Calculated properties

V2Al5Ge5 (Cmcm, no. 63), r2SCAN structure, axes a < c < b; r2SCAN+SOC; resistivity–mean free path product for transport along a, constant-λ approximation 41.2 ×10⁻¹⁶ Ω m²; ρλ along the b axis at constant λ 28.5 ×10⁻¹⁶ Ω m²; ρ₀λ product along c (constant mean free path approximation) 24.1 ×10⁻¹⁶ Ω m²; ratio λ/⟨σ⟩ of mean free path to direction-averaged conductivity (constant λ) 29.7 ×10⁻¹⁶ Ω m²
Zr4Al3 (P6/mmm, no. 191), r2SCAN structure; PBEsol; resistivity–mean free path product for transport along a, constant-λ approximation 20.0 ×10⁻¹⁶ Ω m²; ρ₀λ product along c (constant mean free path approximation) 11.6 ×10⁻¹⁶ Ω m²; ratio λ/⟨σ⟩ of mean free path to direction-averaged conductivity (constant λ) 16.1 ×10⁻¹⁶ Ω m²
ZrMoP (P-62m, no. 189), r2SCAN structure; LAK; resistivity–mean free path product for transport along a, constant-λ approximation 37.6 ×10⁻¹⁶ Ω m²; ρ₀λ product along c (constant mean free path approximation) 17.6 ×10⁻¹⁶ Ω m²; ratio λ/⟨σ⟩ of mean free path to direction-averaged conductivity (constant λ) 27.3 ×10⁻¹⁶ Ω m²
C15b AuBe5, r2SCAN structure; HSE06; product of bulk resistivity and electron mean free path, ρ₀λ, for constant mean free path 13.4 ×10⁻¹⁶ Ω m²
anti-rutile Ti2N; TASK (remark: not checked against measurements); resistivity–mean free path product for transport along a, constant-λ approximation 20.7 ×10⁻¹⁶ Ω m²; ρ₀λ product along c (constant mean free path approximation) 7.34 ×10⁻¹⁶ Ω m²; orientation-averaged ρ₀λ figure of merit in the constant-mean-free-path approximation 12.9 ×10⁻¹⁶ Ω m²
PdPb2 (I4/mcm, no. 140), r2SCAN structure; PBEsol; resistivity–mean free path product for transport along a, constant-λ approximation 11.7 ×10⁻¹⁶ Ω m²; ρ₀λ product along c (constant mean free path approximation) 13.6 ×10⁻¹⁶ Ω m²; ratio λ/⟨σ⟩ of mean free path to direction-averaged conductivity (constant λ) 12.2 ×10⁻¹⁶ Ω m²
RhSi (P21/c), r2SCAN structure, axes a < b < c; r2SCAN+SOC; ratio λ/⟨σ⟩ of mean free path to direction-averaged conductivity (constant λ) 98.5 ×10⁻¹⁶ Ω m²
NbRuP (Pnma, no. 62), r2SCAN structure, axes b < a < c; LAK; resistivity–mean free path product for transport along a, constant-λ approximation 37.9 ×10⁻¹⁶ Ω m²; ρλ along the b axis at constant λ 33.2 ×10⁻¹⁶ Ω m²; ρ₀λ product along c (constant mean free path approximation) 64.3 ×10⁻¹⁶ Ω m²; ratio λ/⟨σ⟩ of mean free path to direction-averaged conductivity (constant λ) 41.7 ×10⁻¹⁶ Ω m²
Li2MgTl (Fm-3m, no. 225), r2SCAN structure; LAK; product of bulk resistivity and electron mean free path, ρ₀λ, for constant mean free path 11.4 ×10⁻¹⁶ Ω m²
CaCu5-type SrCu5; r2SCAN (remark: not checked against measurements); resistivity–mean free path product for transport along a, constant-λ approximation 14.3 ×10⁻¹⁶ Ω m²; ρ₀λ product along c (constant mean free path approximation) 7.19 ×10⁻¹⁶ Ω m²; orientation-averaged ρ₀λ figure of merit in the constant-mean-free-path approximation 10.7 ×10⁻¹⁶ Ω m²
C15 ZrW2, r2SCAN structure; HSE06; product of bulk resistivity and electron mean free path, ρ₀λ, for constant mean free path 17.7 ×10⁻¹⁶ Ω m²
fcc Ca (Fm-3m); RPBE (remark: not checked against measurements); product of bulk resistivity and electron mean free path, ρ₀λ, for constant mean free path 12.5 ×10⁻¹⁶ Ω m²